N12 predicts that InSb3Se6 in P21/m, no. 11 has an electron effective mass m* of 0.23 mₑ.
DFT (r2SCAN) gives HgZnO2 in R-3m an electron effective mass m* of 0.35 mₑ.
mTASK predicts that ordered BaSn0.5Si0.5S3 in C2, no. 5 has an electron effective mass m* of 0.94 mₑ.
DFT (LDA) gives a two-dimensional crystal of Janus SnSSe in P3m1, no. 156 (number of layers: 5) an electron effective mass m* of 0.34 mₑ.
TASK predicts that a sheet of SbSeCl in R-3m (3 layers) has an electron effective mass m* of 0.23 mₑ.
HSE06+D3(BJ) gives a two-dimensional crystal of Hf2ZrSnS8 in C2/m, no. 12 (number of layers: 3) an electron effective mass m* of 0.37 mₑ.
r2SCAN+D3(BJ) predicts that ScSiTe3 in P-31m, no. 162 has an electron effective mass m* of 0.51 mₑ.
optPBE-vdW gives SrMg3SnN4 in Cm, no. 8 an electron effective mass m* of 0.19 mₑ.
DFT (r2SCAN) predicts that TiSnS4 in Imma, no. 74 has an electron effective mass m* of 0.24 mₑ.
DFT (r2SCAN) gives SrSc2SnO6 in R3, no. 146 an electron effective mass m* of 0.64 mₑ.
r2SCAN+rVV10 gives ThNiPb in F-43m an electron effective mass m* of 0.29 mₑ.
hybrid DFT (HSE06) predicts that ScGa3Al2P6 in C222 has an electron effective mass m* of 0.47 mₑ.
hybrid DFT (HSE06) gives ordered Ga0.25Al0.75Sb0.25P0.25As0.5 in Amm2, no. 38 an electron effective mass m* of 0.27 mₑ.
r2SCAN-L predicts that Al2BPAs2 in P3m1, no. 156 has an electron effective mass m* of 0.18 mₑ.
r2SCAN+rVV10 gives HfSn2S4Se2 in C2/m, no. 12 an electron effective mass m* of 0.80 mₑ.
r2SCAN+rVV10 predicts that Ti4CoIr3As4 in P-43m has an electron effective mass m* of 0.61 mₑ.